Calculated properties

compound	symmetry	system	functional	result
K4STe	R-3m, #166	-	DFT-PBEsol	polarization-averaged long-wavelength refractive index 1.844
Mg2AsP7	P1, #1	(001) plane strained biaxially by -2%	PET-MAD-S 1.6 (machine-learned potential)	atomic volume 20 Å3/atom